| Crystal | Symmetry | System | Functional | Maximum S²σ/τ at 300 K [×10¹⁰ W/(m K² s)] | Maximum S²σ/τ at 600 K [×10¹⁰ W/(m K² s)] | Maximum S²σ/τ at 900 K [×10¹⁰ W/(m K² s)] |
|---|---|---|---|---|---|---|
| AgH3C5O3S | P-1 | holes | HSE06 + spin-orbit coupling | 12 | 14 | 14 |